Calculated properties

At the r2SCAN+rVV10 level, trigonal Ca3PbI8 (calcium lead iodide) in P-3m1, trigonal shows an energy of mixing ΔE_mix (reference states: PbI2 and CaI2, both in space group P-3m1) of 0.532 meV/atom.